compound & case & functional & bond length d(N-C) [Å] & bond length d(N-Si) [Å] & hydrogen-bond distance to the H of the donor O–H group [Å] & vertical position with respect to the top non-H surface atom prior to adsorption [Å] \\
\hline
hydroxylated α-cristobalite SiO$_{2}$(101) (single silanols, 4.9 OH/nm²) & N atom (in a molecule with no bond to the surface; bonded to 2 C and Si; accepting an H bond from O) of intact adsorbed SiMe2(NMe2)2, surface coverage 0.61 nm⁻² & r2SCAN+rVV10 & 1.47 & 1.79 & 1.45 & 2.0 \\